- ScCd2TaO6 (space group P4/mmm): DFT (PBEsol) ΔE_f -2.10 eV atom⁻¹
- hexagonal HfZrSbP (space group P6̄m2, No. 187), in the unit cell of HfZrAsP: TM electronic DOS in a window of about ±0.2 eV centered on the Fermi energy 0.200 states/eV per atom
- Heusler FeCo2Ge (space group Fm-3m), -2% biaxial strain in the (110) plane: SOGGA atomic volume 10.9 Å³/atom
- trigonal Mg₂CdZnO₄ (space group P3m1, No. 156), under biaxial strain of -1.2% in the (0001) plane: optPBE-vdW conduction-band effective mass 0.27 m_e
- Mo4MnGaSe8 (space group F-43m), -2% biaxial strain in the (111) plane: CHGNet 0.3.0 (machine-learned potential) ΔE vs. the undeformed cell 4.893 meV per atom, average in-plane stress (tensile positive) -1.736 GPa
- rhombohedral TlGaF₆ (space group R3̄, No. 148): DFT (r2SCAN) G_VRH 24.64 GPa, isotropic Young's modulus in the Voigt–Reuss–Hill (VRH) scheme 59.70 GPa, elastic stiffness constant C11 59.13 GPa, elastic stiffness constant C12 3.53 GPa, elastic stiffness constant C13 32.40 GPa
- trigonal In₂B₂N₃As (space group P3m1, No. 156): RPA@r²SCAN ΔE_f 0.03 eV atom⁻¹
- tetragonal Cd₂SeTe (space group P4/nmm, No. 129): r²SCAN+rVV10 atomic volume 25.4 Å³/atom
- tetragonal BaCdAg₂Te₂F₂ (space group P4mm, No. 99): DFT (PBEsol) atomic volume 21.9 Å³/atom
- trigonal BaSr₂Ti₃O₉ (space group P3̄m1, No. 164), [112̄0] axis strained uniaxially by +1.6%: DFT (PBEsol) atomic volume 12.2 Å³/atom
- Cu2InNiF8 (space group Cmmm): rev-vdW-DF2 largest on-site spin moment 1.635 μB
- trigonal MgW₂O₆ (space group P3̄1m, No. 162): WC electronic DOS in a window of about ±0.2 eV centered on the Fermi energy 0.717 states/eV per atom
- triclinic C₂₀H₁₀N₄S₂ (space group P1̄, No. 2), pressurized to 2 GPa: r²SCAN+D3(BJ) calculated minimum direct band gap 0.939 eV
- cubic MoPt₃ (space group Pm3̄m, No. 221), under biaxial strain of +1.5% in the (001) plane: PBEsol+SOC net spin moment 0.39 Bohr magnetons per atom
- hexagonal CoPtNi₆ (space group P6̄m2, No. 187): PBEsol+SOC electronic DOS in a window of about ±0.2 eV centered on the Fermi energy 1.662 states/eV per atom, largest on-site spin moment 1.861 μB, largest single-atom μ_orb (magnitude) 0.091 μB
- tetragonal HfTiZr₄Si₄ (space group P4/m, No. 83), under biaxial strain of +1% in the (001) plane: DFT (r2SCAN) electronic DOS in a window of about ±0.2 eV centered on the Fermi energy 0.825 states/eV per atom, ΔE vs. the undeformed cell 2.926 meV per atom, average in-plane stress (tensile positive) 2.617 GPa